Ge₂PoO₆ in P3̄1m by HSE06 → magnetic moment 0.00 μ_B/atom
Pd₃Hg₂ in I4/mmm by r2SCAN+rVV10 → magnetic moment 0.00 μ_B/atom
Mo₉Al₂Si in P4₂/mmc by r²SCAN → magnetic moment 0.00 μ_B/atom
MgNiB in Pnma by PBEsol → magnetic moment 0.00 μ_B/atom
AgMgInBr₆ in R3 by optB86b-vdW → magnetic moment 0.00 μ_B/atom
KTaSe₂ in P6̄m2 by HSE06 → magnetic moment 0.00 μ_B/atom
ZrRu₂Si₂ in I4/mmm by r²SCAN → magnetic moment 0.00 μ_B/atom
CsPO₂S in P2₁/c by r2SCAN+rVV10 → magnetic moment 0.00 μ_B/atom
SrMg5Sn3 in Amm2 by r²SCAN → magnetic moment 0.00 μ_B/atom
NiAs-type nickel bismuthide by r²SCAN → magnetic moment 0.00 μ_B/atom
PbSO₃ (lead sulphite) in R3m by r²SCAN → magnetic moment 0.00 μ_B/atom
LiBaSb in P6̄m2 by r2SCAN+rVV10 → magnetic moment 0.00 μ_B/atom